| Crystal | Case | Theory | Remark | log10 of the relative uptake rate on Cu(111) versus HfO2 at 150 °C |
|---|---|---|---|---|
| clean Cu(111) surface versus an a-HfO2 surface with 6.7 OH groups per nm² | initial uptake of tetrakis(tert-butoxo)hafnium after the inhibitor (dimethylamino)trimethylsilane (100 Pa; a full layer wherever it stays), at 10 Pa precursor | transition-state theory on optB88-vdW//r2SCAN+rVV10 (no better than guessing on published processes) | r2SCAN+rVV10 missed its lab check on sticking probabilities; first steps on ideal surfaces, not a film's selectivity; one patch of a glass that a learned potential made; this approach missed its lab check on selectivity; uptake on HfO2 is rough | 11.0 |